When the (110) surface plane of VTiTaC3 in I4mm (d_slab = 4.3 Å) is calculated with PBE, the work function φ is 3.70 eV.
When an atomically thin sheet of YVS6 in Pm (1L) is calculated with rev-vdW-DF2 (remark: doubtful), the work function φ is 6.00 eV.
When the (010) surface plane of ordered NiGe0.5Si0.5 in Pmc2_1 (d_slab = 17.2 Å) is calculated with LDA, the work function φ is 4.67 eV.
We ran r2SCAN on the (110) surface plane of full-Heusler VMn2Al (d_slab = 4.1 Å) (remark: doubtful) and found that its work function φ is 4.55 eV.
We ran rSCAN on the (110) surface of TiVGe4 in F222 (8.6 Å film) (remark: doubtful) and found that its work function φ is 4.14 eV.
We ran AM05 on a (101)-cut slab of CuO (roughly 8 Å in thickness, outermost O sites occupied by S) and found that its work function φ is 5.45 eV.
When the (010) surface of ZrTiSi4 in Amm2 (7.2 Å film) is calculated with r2SCAN, the work function φ is 4.42 eV.
We ran PBE on the (001) surface plane of rock-salt ScN in Fm-3m (d_slab = 11.2 Å) and found that its work function φ is 3.52 eV.
We ran PBE+rVV10L on the (001) surface plane of CrB-type CaSi (d_slab = 7.7 Å) and found that its work function φ is 3.52 eV.
We ran PBE+D3(BJ) on an atomically thin sheet of NbWSn2S8 in Cm (thickness of 2 layers) (remark: doubtful) and found that its work function φ is 5.66 eV.
When the (10-10) surface plane of HfSiC2 in P6_3mc (d_slab = 14.6 Å) is calculated with PBE, the work function φ is 4.29 eV.
When the (010) surface of HfIrSi2 in Pmn21 (11.5 Å film) is calculated with PBEsol, the work function φ is 3.79 eV.